DFT results

With PBEsol, we obtain for Mg₃Au₂In₃Ge (space group Cm) (remark: doubtful: the cell and its end members may not have kept one structure) a mixing enthalpy with respect to C2/m Mg₃Au₂Ge₄ and C2/m Mg₃Au₂In₄ of 8.644 meV/atom. Calculations on Mg₃Au₂In₂Ge₂ (space group Cm) with r²SCAN (remark: doubtful: it includes the strain energy of another functional's geometry) yield a mixing enthalpy with respect to C2/m Mg₃Au₂Ge₄ and C2/m Mg₃Au₂In₄ of -5.377 meV/atom.